First-principles data

isolated TiO2(100) slab of 8 cation layers cleaved from bulk anatase (I41/amd), 2×1 cell, with 7 H2O taken up on each face per 72 Å² cell
functional: one-shot HSE06 on r2SCAN+rVV10 orbitals and geometries
remark: not checked against measurements; some molecules are loosely bound and turn easily; sensitive to the arrangement of H; one-shot gaps come out too wide in this compound; the k-mesh can miss a band edge
E_vac − E_CBM(bulk) averaged over both faces: 3.26 eV

hydroxylated alpha-Al2O3 (0001) surface with 15.3 bridging OH groups per square nanometre, reaction O-H* + AlMe2Cl → O-AlMeCl* + CH4 (first ligand exchange), 1.37 nm² cell
functional: r2SCAN+rVV10
remark: not checked against measurements
ΔE_ads before reaction (negative if bound): -2.02 eV
net reaction energy including product desorption, from separated reactants to separated products: -2.63 eV
E_rxn at the most stable site found (separated products vs. separated reactants): -3.07 eV
reaction energy to the adsorbed product state, referenced to the separated reactants, before desorption: -2.85 eV
energy cost of desorbing the gaseous product from the surface: 0.22 eV

solid Sn(C5H11)2Cl2 (C5H11 has SMILES [CH2-]CCCC), molecular crystal, space group P212121, 4 formula units per primitive cell, an ordered model of a disordered crystal
functional: r2SCAN+rVV10//rev-vdW-DF2
remark: the same calculation in rev-vdW-DF2 missed its lab check on differences between like compounds
electronic sublimation energy (no vibrational corrections): 126.2 kJ/mol
enthalpy of sublimation at 298 K, estimated as the static sublimation energy minus 2RT: 121.3 kJ/mol

isolated neutral Al–Mo diatomic system, lowest electronic state found, classical scattering by the repulsive part of the potential, by centre-of-mass energy
functional: scalar-relativistic MP2
remark: not checked against measurements; less sure, as one determinant describes the pair poorly
cross section for momentum transfer at an energy of 300 eV: 2.19 Å²
cross section for momentum transfer at an energy of 1000 eV: 1.05 Å²
cross section for momentum transfer at an energy of 3000 eV: 0.501 Å²